First-principles data

Calculations on NO on the clean Ta-terminated (0001) surface of θ-TaN (coverage 1.12 per nm², reacted: split into N (on Ta) and O (on Ta), 1 N-O bond opened) with rev-vdW-DF2 (remark: the same calculation in r2SCAN+rVV10 missed its lab check; the surface is metastable, as it has a lower form; other products may be lower) yield a reactive adsorption energy from the gas (negative if exothermic) of -9.14 eV.
With RPBE-D3//r2SCAN+rVV10, we obtain for BCl<sub>3</sub> on fluorinated α-Al<sub>2</sub>O<sub>3</sub>(0001) with a terminal F coverage of 5.1 nm⁻² and a bridging F coverage of 5.1 nm⁻² (coverage 0.73 per nm², reacted: split into BCl2 (on F) and Cl (on Al), 1 B-Cl bond opened) (remark: not checked against measurements; other products may be lower) a reactive adsorption energy from the gas (negative if exothermic) of -0.57 eV.
With rev-vdW-DF2//r2SCAN+rVV10, we obtain for SiH3(NMe2) adsorbed on Ge(100)-(2×1), with one SH and one H on each dimer, and every SH on the same side of the row (coverage 0.78 per nm², reacted: SiC2H10N (with H from the surface, unbound)) (remark: not checked against measurements; other products may be lower) a reactive adsorption energy from the gas (negative if exothermic) of -0.66 eV.
With RPBE-D3//r2SCAN+rVV10, we obtain for SiMe3(NMe2) adsorbed on amorphous Ta2O5 with 4.7 OH per nm² (coverage 0.79 per nm², reacted: SiC5H16N (with H from the surface, unbound)) (remark: not checked against measurements; one small patch, and a learned potential made the glass; the surface is metastable, as it has a lower form; other products may be lower) a reactive adsorption energy from the gas (negative if exothermic) of -1.51 eV.
With ωB97M-V//r2SCAN+rVV10, we obtain for octafluorocyclobutane adsorbed on bare β-Si3N4(0001) (coverage 0.67 per nm², reacted: split into C4F5 (on N and Si) and 3 × F (on Si), 3 C-F bonds opened) (remark: not checked against measurements; the surface is metastable, as it has a lower form; other products may be lower) a reactive adsorption energy from the gas (negative if exothermic) of -7.09 eV.
Calculations on SiH<sub>2</sub>I<sub>2</sub> adsorbate on bixbyite Y<sub>2</sub>O<sub>3</sub>(111) bearing 3.1 bridging F per nm² from fluorination (coverage 0.52 per nm², reacted: split into SiH2I (on O and Y) and I (on Y), 1 I-Si bond opened) with rev-vdW-DF2//r2SCAN+rVV10 (remark: not checked against measurements; other products may be lower) yield a reactive adsorption energy from the gas (negative if exothermic) of -2.95 eV.
With RPBE-D3//r2SCAN+rVV10, we obtain for adsorbed WCl<sub>5</sub> on a bare β-Ga<sub>2</sub>O<sub>3</sub> (010) surface (coverage 0.73 per nm², reacted: split into WCl4 (on Ga and O) and Cl (on Ga), 1 W-Cl bond opened) (remark: not checked against measurements; the surface is metastable, as it has a lower form; other products may be lower) a reactive adsorption energy from the gas (negative if exothermic) of -4.06 eV.
Calculations on SiH3(NiPr2) adsorbed on bare GaN(10-10) (coverage 1.01 per nm², reacted: split into SiC6H16N (on Ga and N) and H (on Ga), 1 Si-H bond opened) with RPBE-D3//r2SCAN+rVV10 (remark: not checked against measurements; other products may be lower) yield a reactive adsorption energy from the gas (negative if exothermic) of -2.81 eV.
With HSE06-D3//r2SCAN+rVV10, we obtain for NF<sub>3</sub>/wz-ZnO(10-10) (clean) (coverage 0.75 per nm², reacted: split into NF (on O) and 2 × F (on Zn), 2 F-N bonds opened) (remark: not checked against measurements; other products may be lower) a reactive adsorption energy from the gas (negative if exothermic) of -2.66 eV.
With r2SCAN+rVV10, we obtain for EtOH adsorbed on bare amorphous HfO2 (coverage 0.84 per nm², reacted: split into C2H5O (on Hf) and H (on O), 1 O-H bond opened) (remark: not checked against measurements; one small patch, and a learned potential made the glass; other products may be lower) a reactive adsorption energy from the gas (negative if exothermic) of -2.11 eV.
With HSE06-D3//r2SCAN+rVV10, we obtain for hexafluoroacetylacetone (enol) adsorbed on Si(100)-(2×1), with one NH2 and one H on each dimer, and every NH2 on the same side of the row (coverage 0.85 per nm², reacted: 1 of its O on 1 Si, 1 of its C on 1 Si, inserted into a surface bond, and in the surface 1 Si-Si bond opened) (remark: not checked against measurements; other products may be lower) a reactive adsorption energy from the gas (negative if exothermic) of -1.56 eV.
With RPBE-D3//r2SCAN+rVV10, we obtain for GaEt3 adsorbed on chlorinated rutile TiO2(110), with 2.6 terminal Cl and 2.6 bridging Cl per nm² (coverage 0.87 per nm², reacted: split into GaC4H10 (on Cl) and C2H5 (on O), 1 Ga-C bond opened) (remark: not checked against measurements; depends on the slab's thickness; other products may be lower) a reactive adsorption energy from the gas (negative if exothermic) of -1.57 eV.
With RPBE-D3//r2SCAN+rVV10, we obtain for SiH3(NMe2) adsorbed on bare 4H-SiC(11-20) (coverage 0.93 per nm², reacted: split into SiC2H8N (on C and Si) and H (on Si), 1 Si-H bond opened) (remark: the same calculation in r2SCAN+rVV10 missed its lab check; other products may be lower) a reactive adsorption energy from the gas (negative if exothermic) of -3.95 eV.
With RPBE, we obtain for F2 adsorbed on bare Ni(111) (coverage 1.20 per nm², reacted: split into 2 × F (on Ni), 1 F-F bond opened) (remark: the same calculation in r2SCAN+rVV10 missed its lab check) a reactive adsorption energy from the gas (negative if exothermic) of -5.30 eV.
With r2SCAN+rVV10, we obtain for clean C54-TiSi<sub>2</sub>(001) with adsorbed WCl<sub>5</sub> (coverage 0.64 per nm², reacted: split into WCl4 (on Si and Ti) and Cl (on Ti), 1 W-Cl bond opened) (remark: not checked against measurements; the thin slab distorts; the surface is metastable, as it has a lower form; other products may be lower) a reactive adsorption energy from the gas (negative if exothermic) of -7.42 eV.
With rev-vdW-DF2//r2SCAN+rVV10, we obtain for adsorbed HCOOH on hydroxylated bixbyite-type In<sub>2</sub>O<sub>3</sub>(111), 3.4 bridging OH/nm² (coverage 0.56 per nm², reacted: split into CHO2 (on In) and H (on O), 1 O-H bond opened) (remark: not checked against measurements; other products may be lower) a reactive adsorption energy from the gas (negative if exothermic) of -1.40 eV.